First-principles data

HfO2 in Pca21, vacancy of Hf next to interstitial H
functional: HSE06
remark: v_Hf(-4) may not be converged; v_Hf can rearrange into a lower defect
association energy (V_{Hf} (q = -4) + H_{i} (q = +1) ⇌ (V_{Hf}-H_{i}) (q = -3), > 0 is attractive): 2.46 eV

orthorhombic GdAl in Cmcm, (110) surface plane, Gd termination above Al
functional: r²SCAN
local magnetic moment of the topmost Gd atoms: 7.50 μB